[DFT (PBEsol)] PdLaSi (No. 194): electronic DOS in a window of about ±0.2 eV centered on the Fermi energy = 0.889 states/eV per atom, polycrystalline shear modulus in the Voigt-Reuss-Hill approximation = 29.85 GPa, aggregate Young's modulus Y (VRH) = 81.38 GPa, c11 = 159.8 GPa, c12 = 104.3 GPa, c13 = 69.50 GPa
[r2SCAN+SOC] InPtRh2 (No. 139), (100) facet, 6.0 Å thick: electronic DOS in a window of about ±0.2 eV centered on the Fermi energy = 1.192 states/eV per atom